ordered Ga0.25Al0.75N (space group P-4m2, no. 115), under biaxial strain of -2.4% in the (001) plane by PBEsol on HSE06 bands with spin–orbit coupling => electron mobility at 300 K (mean over directions) 555.5 cm²/(V s), electron mobility at 300 K (in the strained plane, on average) 513.4 cm²/(V s), electron mobility at 300 K (normal to the strained plane) 639.6 cm²/(V s), hole mobility at 300 K (mean over directions) 37.01 cm²/(V s), hole mobility at 300 K (in the strained plane, on average) 45.39 cm²/(V s), hole mobility at 300 K (normal to the strained plane) 20.26 cm²/(V s); vs experimental value: Ga0.25Al0.75N (alloy, P63mc): electron mobility 26 cm²/(V s) (film, 5.6e+18 carriers per cm³, n-type, Si-doped)
Zn2NaCsP2 (space group P-3m1, no. 164) by DFT-PBEsol => elastic constant C13 13.81 GPa, elastic constant C33 47.60 GPa, elastic constant C44 18.23 GPa, Poisson's ratio (Hill average) 0.223, longitudinal speed of sound in a polycrystal 4.384 km/s, transverse speed of sound in a polycrystal 2.618 km/s
Pt3Cu (space group I4/mmm) by TM => density of states within about 0.2 eV of the Fermi level 1.249 states/eV per atom, mean Fermi velocity 2.593 10⁵ m/s
ordered Mg0.8Zn0.2O (space group I4/m, no. 87), under biaxial strain of +1% in the (100) plane by DFT-PBEsol => computed smallest direct gap 3.715 eV
ordered LaSn0.5Ge0.5 (space group Pm, no. 6) by DFT-HSE06 => volume 29.5 Å³/atom
Hf3Zn2In (space group P4/mmm) by rSCAN => density of states within about 0.2 eV of the Fermi level 0.729 states/eV per atom
Al2ScN3 (space group I-4m2, no. 119), external pressure of 2.5 GPa by DFT-r2SCAN => lattice constant a 3.187 Å, lattice constant c 13.64 Å, density 3.378 g/cm³, mean distance to the nearest neighbour 1.933 Å, shortest distance from Sc to its first shell of neighbours 2.067 Å, longest distance from Sc to its first shell of neighbours 2.067 Å
B2 ruthenium aluminide (space group Pm-3m, no. 221), uniaxial [001] strain of -3.6% by DFT-r2SCAN => resistivity times mean free path, ρλ (in the basal plane) 5.903 10⁻¹⁶ Ω m², resistivity times mean free path, ρλ (along c) 5.015 10⁻¹⁶ Ω m², energy relative to the unstrained cell 14.69 meV/atom, uniaxial stress, positive in tension -10.11 GPa
Pd2LaCaAs2 (space group P-3m1, no. 164) by PET-OMat-S (machine-learned potential) => shear modulus (Hill average) 26.88 GPa, Young's modulus (Hill average) 72.06 GPa, elastic constant C11 144.1 GPa, elastic constant C12 94.36 GPa, elastic constant C13 42.85 GPa, elastic constant C33 82.76 GPa
SnGeSi (space group P-3m1, no. 164), under biaxial strain of +3% in the (0001) plane by DFT-HSE06 => computed band gap 0.00 eV
Zn2HgTe3 (space group C222_1, no. 20) by PBEsol+D3(BJ) => computed smallest direct gap 0.370 eV
ordered In0.5Al0.5Sb (space group R3m, no. 160), (0001) plane strained biaxially by +1.5%, remaining dimensions unchanged by B3PW91 => computed smallest direct gap 1.176 eV
TiN (space group P63/mmc), started as wurtzite by DFT (LDA) (remark: doubtful: it includes the strain energy of another functional's geometry) => energy relative to the rocksalt structure 160.6 meV/atom
PtPd2V (space group P4/mmm, no. 123), under biaxial strain of -0.8% in the (100) plane by rSCAN => net moment 0.34 μB/atom
ordered In0.5Ga0.5Te (space group P3m1, no. 156) by rVV10 => volume 34.2 Å³/atom
MnPdSrGe2 (space group F222, no. 22) by DFT-PBEsol => volume 19.0 Å³/atom
AgNi2Ir (space group R-3m, no. 166) by PET-OMat-S (machine-learned potential) => lowest optical phonon at the zone centre (negative if imaginary) 64.38 cm⁻¹
CsClF (space group I4/mmm) by PET-MAD-S 1.6 (machine-learned potential) => shear modulus (Hill average) 8.87 GPa, Young's modulus (Hill average) 23.37 GPa, elastic constant C11 28.46 GPa, elastic constant C12 17.98 GPa, elastic constant C13 12.01 GPa, elastic constant C33 55.13 GPa
Al2NiMg (space group Cmcm, no. 63) by DFT-PBEsol => bulk modulus 93 GPa
Y3Al (space group Pm-3m) by DFT-PBEsol => density of states within about 0.2 eV of the Fermi level 1.193 states/eV per atom, mean Fermi velocity 3.031 10⁵ m/s, Drude plasma energy (mean over directions) 3.743 eV, resistivity times mean free path, ρλ (mean over directions) 12.59 10⁻¹⁶ Ω m²
Ag2In2SeS3 (space group C2) by DFT-r2SCAN (remark: without LO-TO splitting) => top optical phonon 318 cm-1
PbGeSi6 (space group R3m) by PET-MAD-S 1.6 (machine-learned potential) => shear modulus (Hill average) 41.04 GPa, Young's modulus (Hill average) 103.6 GPa, elastic constant C11 132.1 GPa, elastic constant C12 46.71 GPa, elastic constant C13 39.26 GPa, elastic constant C33 140.4 GPa
Sn2Pt2S4TeSe3 (space group Cm) by rVV10 => shear modulus (Hill average) 22.69 GPa, Young's modulus (Hill average) 57.19 GPa, highest zone-centre vibration of the computed cell 282.5 cm⁻¹, energy of mixing from SnPtS2Te2 and SnPtS2Se2 in the P2/m structure 3.004 meV/atom, Poisson's ratio (Hill average) 0.261
Mg2PbSiSb4 (space group I-4) by DFT-PBEsol => volume 32.8 Å³/atom